First-principles data

α-quartz SiO2 [P3_221, No. 154], P_Si-Sn_Si complex, total magnetic moment 0 μB for q = +1 and 1 μB for q = 0 | DD-r²SCAN (remark: one vibration describes it poorly; such values missed their lab check) | Huang Rhys factor (charge +1, from the geometry of charge 0) 100 | effective phonon energy (charge +1, along the +1/0 configuration coordinate) 20 meV | Huang Rhys factor (charge 0, from the geometry of charge +1) 69 | effective phonon energy (charge 0, along the +1/0 configuration coordinate) 26 meV | emission width at 0 K (hole capture at charge 0) 0.64 eV